Computed values

Ag3Cu3SnSb in Pmm2 (+2% biaxial strain in the (001) plane, other dimensions held) was studied in PBE, where its electronic density of states near the Fermi level (within about 0.2 eV) equals 0.222 states/eV per atom.

ScAl2 in Fd-3m (on the lattice of YAl2) was studied in PBE, where its electronic density of states near the Fermi level (within about 0.2 eV) equals 0.646 states/eV per atom, its arithmetic mean of the Voigt and Reuss shear moduli equals 47.07 GPa, its Hill Young's modulus EH equals 109.4 GPa, its single-crystal elastic constant C11 equals 125.7 GPa, its single-crystal elastic constant C12 equals 18.01 GPa and its single-crystal elastic constant C44 equals 43.04 GPa.

A two-dimensional structure of Ti2S2Se was studied in r²SCAN, where its electronic density of states near the Fermi level (within about 0.2 eV) equals 0.708 states/eV per atom.

Within r2SCAN+rVV10, a two-dimensional structure of WNbTe4 is found to have an electronic density of states near the Fermi level (within about 0.2 eV) of 0.336 states/eV per atom.

TaSi4C5 in R3m was studied in GFN1-xTB (tight binding), where its electronic density of states near the Fermi level (within about 0.2 eV) equals 0.283 states/eV per atom.

HfSnP2Cl2 in Pm, #6 was studied in PBE+D3(BJ), where its electronic density of states near the Fermi level (within about 0.2 eV) equals 0.420 states/eV per atom.

PdCuIn in P3m1, #156 was studied in PBEsol, where its electronic density of states near the Fermi level (within about 0.2 eV) equals 0.354 states/eV per atom.

α-Sn in Fd-3m (at 6 GPa) was studied in RPBE, where its electronic density of states near the Fermi level (within about 0.2 eV) equals 0.032 states/eV per atom.

niobium monophosphide (NbP) in P6_3/mmc, #194 (starting prototype: NiAs) was studied in r²SCAN, where its electronic density of states near the Fermi level (within about 0.2 eV) equals 0.389 states/eV per atom.

Within r²SCAN, CuPd2AuSn2 in P-3m1, #164 (pressurized to 10 GPa) is found to have an electronic density of states near the Fermi level (within about 0.2 eV) of 0.236 states/eV per atom.

Within BLYP, TiPdPt2Si3Ge in Pm, #6 (-1.5% [001] uniaxial strain) is found to have an electronic density of states near the Fermi level (within about 0.2 eV) of 0.501 states/eV per atom.

Within LDA, Fe2Pt3Ni3 in Pmmm, #47 is found to have an electronic density of states near the Fermi level (within about 0.2 eV) of 0.920 states/eV per atom, a spin polarisation near the Fermi level of -58.61 % and a highest spin magnetic moment among all atomic sites of 2.918 μ_B.